Simulation summary

Crystal, Symmetry, System, Method, Remark, Substitution energy E_sub [eV]
InGaAl3N5, R3m, "Zn substituting for In, 1 in 4", SevenNet-0 (machine-learned potential), -, -0.02
Pb3S2Se, No. 2, "P atom occupying a S lattice site (P_S) (site 3 of 3), 1-in-12 replacement", GGA-PBE, doubtful: it includes the strain energy of another functional's geometry, 1.70
ZrCu2Cd, Fm-3m, "Zn substituting for Cu, 1 in 16", GGA-PBE, -, -0.04
HfZrTi2N4, No. 119, "Bi atom occupying a Ti lattice site (Bi_Ti) (site 2 of 2), 1-in-8 replacement", PET-OMat-S (machine-learned potential), -, 7.43
Cd2Zn4S3Te3, No. 8, "P atom occupying a Te lattice site (P_Te) (site 2 of 3), 1-in-9 replacement", GGA-PBE, doubtful, 0.86
Ga3Te4, No. 141, "Ge atom occupying a Ga lattice site (Ge_Ga) (6-fold site), 1-in-12 replacement", r²SCAN, doubtful: it includes the strain energy of another functional's geometry, 0.51
Sc4AlN5, R-3m, "Hg substituting for Al, 1 in 4", GGA-PBE, doubtful: it includes the strain energy of another functional's geometry, 6.86
ZnAl2, No. 71, "Ga atom occupying an Al lattice site (Ga_Al), 1-in-18 replacement", GGA-PBEsol, doubtful, 0.02
TaNb2CN2, No. 5, "B atom occupying a C lattice site (B_C), at a (100) biaxial strain of +2.4% (ordered structure's axes), site fraction 1/4", SevenNet-l3i5 (machine-learned potential), -, 0.85
rhombohedral tricalcium silicate, No. 160, "N atom occupying an O lattice site (N_O) (site 1 of 9), 1-in-15 replacement", PBE+D3(BJ), doubtful: it includes the strain energy of another functional's geometry, 5.14
ZrTi2PtSi4, No. 6, "Ge atom occupying a Si lattice site (Ge_Si) (site 1 of 4), 1-in-16 replacement", revTPSS, doubtful: it includes the strain energy of another functional's geometry, 0.62
GeSb2Te4 (GST124), No. 160, "Al atom occupying a Ge lattice site (Al_Ge), 1-in-4 replacement", rev-vdW-DF2, -, -0.26
Al3InGa2N6, No. 1, "Mn atom occupying an Al lattice site (Mn_Al) (site 2 of 3), 1-in-9 replacement", PET-OMat-S (machine-learned potential), -, 3.38
CrO3 (chromium(VI) oxide), No. 40, "Cl atom occupying an O lattice site (Cl_O) (site 2 of 3), 1-in-24 replacement", LDA, doubtful: it includes the strain energy of another functional's geometry, 0.65
Ga2AlP2As, No. 156, "Sn atom occupying an As lattice site (Sn_As), 1-in-4 replacement", GGA-PBEsol, -, 2.12
beta-lead monoxide, -, "Sb atom occupying a Pb lattice site (Sb_Pb), 1-in-16 replacement", r²SCAN, doubtful: it includes the strain energy of another functional's geometry, 1.05
NbZrO4, No. 115, "F atom occupying an O lattice site (F_O) (next to 2 Zr), 1-in-16 replacement", SevenNet-l3i5 (machine-learned potential), -, 0.23
InGa2P3, P3m1, "Cd substituting for Ga (site 1 of 2), 1 in 8", r²SCAN+D3(BJ), doubtful: it includes the strain energy of another functional's geometry, 1.53
In2AlAsSb2, P3m1, "Zn substituting for Al, 1 in 4", SevenNet-0 (machine-learned potential), -, 0.12
SnGe4, No. 8, "As atom occupying a Sn lattice site (As_Sn) (site 2 of 2), 1-in-6 replacement", r²SCAN, doubtful: it includes the strain energy of another functional's geometry, 0.33
CdCl2 (cadmium(II) chloride), No. 12, "Zn atom occupying a Cd lattice site (Zn_Cd), 1-in-12 replacement", vdW-DF-cx, doubtful: it includes the strain energy of another functional's geometry, 0.05
HfSn2GeO8, Immm, "In substituting for Sn, 1 in 4", GGA-PBEsol, doubtful: it includes the strain energy of another functional's geometry, 1.88
CaCl2, R-3m, "S substituting for Cl, 1 in 32", r²SCAN+D3(BJ), "doubtful: the run may have ended in a false, metastable or unconverged electronic or spin state", 3.62
MgSiN2 (magnesium silicon nitride), No. 166, "Au atom occupying a Mg lattice site (Au_Mg), 1-in-7 replacement", vdW-DF-cx, doubtful: it includes the strain energy of another functional's geometry, 6.58